PF3/Ir(111) (1.03 nm² surface supercell) was studied in optB88-vdW//rev-vdW-DF2, where its mean adsorption energy (per adsorbate, negative for favorable adsorption) at a surface density of 1.0 nm⁻² equals -1.95 eV, its mean adsorption energy (per adsorbate, negative for favorable adsorption) at a surface density of 1.9 nm⁻² equals -1.96 eV, its mean adsorption energy (per adsorbate, negative for favorable adsorption) at a surface density of 2.9 nm⁻² equals -1.98 eV, its mean adsorption energy (per adsorbate, negative for favorable adsorption) at a surface density of 3.9 nm⁻² equals -2.02 eV, its mean adsorption energy (per adsorbate, negative for favorable adsorption) at a surface density of 4.8 nm⁻² equals -1.79 eV and its mean adsorption energy (per adsorbate, negative for favorable adsorption) at a surface density of 5.8 nm⁻² equals -1.58 eV. a single molybdenum adatom on Cu(111) whose surface layer is a quarter Pd was studied in transition-state theory on r²SCAN+rVV10 (remark: not checked against measurements; the added element's arrangement is assumed), where its k_hop per path along the easiest direction (T = 25 °C) equals 9.2e+09 s⁻¹ and its k_hop per path along the easiest direction (T = 100 °C) equals 2.4e+10 s⁻¹. gaseous ScCl2I (name: dichloroiodoscandium) was studied in r²SCAN-D4//ωB97X-D3(BJ) (remark: not checked against measurements), where its vertical ionisation energy (VIE) equals 9.80 eV, its adiabatic IE equals 9.54 eV and its electron affinity E(optimized neutral) − E(optimized anion) equals 1.98 eV. Within rev-vdW-DF2, HMe-amd adsorbed on Al/Co-terminated CoAl(110) (HMe-amd: N,N'-dimethylacetamidine) (remark: this method missed its lab check) is found to have an Ead (negative = bound) of -1.85 eV and a formation energy taking CH4(g), NH3(g) and H2(g) as reference states of 2.69 eV. the gas-phase reaction Se(NMe2)2 → SeH(NMe2) + MeN=CH2 was studied in ωB97M-V//PBE0-D3(BJ) (remark: not checked against measurements), where its Δ‡H at 298 K (one step) equals 214.3 kJ mol⁻¹, its ΔG‡ (298 K, 1 bar), one step equals 210 kJ mol⁻¹, its ΔG‡ (500 K, 1 bar), one step equals 208 kJ mol⁻¹ and its ΔG‡ (700 K, 1 bar), one step equals 205 kJ mol⁻¹. Within PW6B95-D3(BJ)//ωB97X-D3(BJ), MoCl4 + (CH3)3CNH2 → Mo((CH3)3CNH)Cl3 + HCl (protonolysis, gas phase) (remark: the same calculation in ωB97M-V missed its lab check on activation energies) is found to have a Δ‡H at 298 K (triplet PES, referenced to separated reactants) of 32.3 kJ mol⁻¹. the gas-phase dissociative ionization e⁻ + W(OMe) → W⁺ + OCH3 + 2 e⁻ was studied in ωB97M-V//ωB97X-D3(BJ) (remark: not checked against measurements; a ground state's spin is unsure), where its minimum energy thermochemically required for the reaction at 0 K equals 11.69 eV. The point defect O_i in HfZrO4 in Pc, No. 7 (polar orthorhombic phase, Hf and Zr in alternate (001) planes, charge +1, spin 1/2, about C1 symmetry, nucleus: O with 2 Hf at 2.06 to 2.10 Å and 1 Zr at 2.19 Å, 3.4 Å from the atom with the most spin) was studied in r²SCAN on HSE06 geometries (remark: this charge is never the stable one; in a test radical the isotropic part was over 25% off the all-electron value), where its ¹⁷O isotropic hyperfine coupling constant equals -6.43 MHz and its uniaxial hyperfine constant b of the oxygen-17 nucleus (A∥ = a + 2b) equals -5.24 MHz. the gas-phase reaction CH3CHNH → CH3CN + H2 was studied in transition-state theory on r²SCAN-D4//PBE0-D3(BJ) with Lindemann falloff (remark: the same calculation in ωB97M-V missed its lab check on main-group rates), where its base-10 logarithm of the reaction rate constant in s⁻¹ at 300 °C in N2 at 100 Pa equals -20.1. Within r²SCAN+rVV10 in VASP, H2O2/c-TaN(100), clean surface, distorted (non-dissociative adsorption, θ = 0.65 nm⁻²) (remark: this method missed its lab check; the thin slab distorts; the surface is metastable, as it has a lower form; at best metastable, as a reacted form is lower in r2SCAN+rVV10) is found to have an energy of adsorption, negative when adsorption is favorable of -1.23 eV. a pair of neutral Br and Ru atoms in vacuum (lowest potential curve found, separated-atom asymptote set to zero) was studied in scalar-relativistic LDA (remark: not checked against measurements), where its energy relative to the separated atoms at R = 1.3 Å equals 40.73 eV, its energy relative to the separated atoms at R = 1.4 Å equals 24.22 eV, its energy relative to the separated atoms at R = 1.5 Å equals 13.71 eV, its energy relative to the separated atoms at R = 1.6 Å equals 6.894 eV, its energy relative to the separated atoms at R = 1.8 Å equals -0.579 eV and its energy relative to the separated atoms at R = 2 Å equals -3.390 eV. Within harmonic transition-state theory on optB88-vdW//rev-vdW-DF2, CHCHC* → CHC* + CH* on Si-terminated TaSi2(10-12) (remark: the same calculation in rev-vdW-DF2 missed its lab check on barriers; a much lower path may exist) is found to have a log₁₀(k_−1/s⁻¹), reverse step, per site with θ = 1 for each reacting adsorbate, T = 300 °C of -1.2.